Computed values

When Sn2Si4C5Ge (space group No. 6) (+1.2% uniaxial strain along [100]) is calculated with vdW-DF-cx, the density of states within about 0.4 eV of the Fermi level is 0.096 states/eV per atom.
We ran DFT (PBE) on WMoAl10 (space group P312) (+2% biaxial strain in the (10-10) plane) and found that its density of states within about 0.4 eV of the Fermi level is 0.205 states/eV per atom, its energy relative to the unstrained cell is 10.28 meV/atom and its mean in-plane stress, positive in tension is 5.228 GPa.
When Sb4NCl (space group No. 156) is calculated with DFT (LDA), the density of states within about 0.4 eV of the Fermi level is 0.357 states/eV per atom.
When molybdenum iron iridium boride (MoFeIr2B2) (space group No. 31) is calculated with DFT (PBEsol), the density of states within about 0.4 eV of the Fermi level is 0.596 states/eV per atom, the spin polarisation near the Fermi level is -5.58 % and the largest spin moment on one atom is 2.170 μB.
When murdochite-type Ni6MnO8 is calculated with DFT (PBE) (remark: not the ground state), the density of states within about 0.4 eV of the Fermi level is 0.452 states/eV per atom, the spin polarisation near the Fermi level is -13.32 % and the largest spin moment on one atom is 2.429 μB.
When hessite (silver(I) telluride) is calculated with DFT (PBE) (remark: doubtful), the density of states within about 0.4 eV of the Fermi level is 0.079 states/eV per atom.
When AuAsS (space group Pnma) is calculated with DFT (PBEsol), the density of states within about 0.4 eV of the Fermi level is 0.196 states/eV per atom.
We ran WC on La3TiAl2O9 (space group Cmmm) (+0.8% biaxial strain in the (001) plane) and found that its density of states within about 0.4 eV of the Fermi level is 0.244 states/eV per atom, its spin polarisation near the Fermi level is 43.24 % and its largest spin moment on one atom is 0.653 μB.
When hafnium vanadium sulfide (HfVS4) (space group No. 12) (spins ferromagnetic) is calculated with DFT (PBE), the density of states within about 0.4 eV of the Fermi level is 0.478 states/eV per atom, the spin polarisation near the Fermi level is 75.27 % and the largest spin moment on one atom is 1.318 μB.
When copper scandium gallium oxide (Cu2Sc3GaO8) (space group No. 166) is calculated with WC (remark: doubtful), the density of states within about 0.4 eV of the Fermi level is 0.518 states/eV per atom and the spin polarisation near the Fermi level is -67.20 %.
When hafnium niobium oxide (Hf3NbO8) (space group No. 115) (+1% biaxial strain in the (001) plane) is calculated with DFT (PBE) (remark: doubtful: the average over energy may be far from the value at the Fermi level itself, and can even change the other way), the density of states within about 0.4 eV of the Fermi level is 0.257 states/eV per atom.
We ran RPBE on MnHg3 (space group P4/mmm) and found that its density of states within about 0.4 eV of the Fermi level is 0.501 states/eV per atom and its largest spin moment on one atom is 3.938 μB.
We ran DFT (LDA) on hafnium titanium silicide (HfTi3Si4) (space group No. 6) (Pm order with 30% unlike pairs) and found that its density of states within about 0.4 eV of the Fermi level is 0.398 states/eV per atom.
When Nb4SSe7 (space group P3m1) (-3% biaxial strain in the (0001) plane, other dimensions held) is calculated with DFT (LDA), the density of states within about 0.4 eV of the Fermi level is 0.672 states/eV per atom.
We ran optB88-vdW on lead cadmium zinc selenide (Pb2Cd3ZnSe6) (space group No. 123) (at 2 GPa) and found that its density of states within about 0.4 eV of the Fermi level is 0.183 states/eV per atom.
We ran PBE+D3 on CeLuB6C6 (space group No. 160) (remark: doubtful) and found that its density of states within about 0.4 eV of the Fermi level is 0.391 states/eV per atom.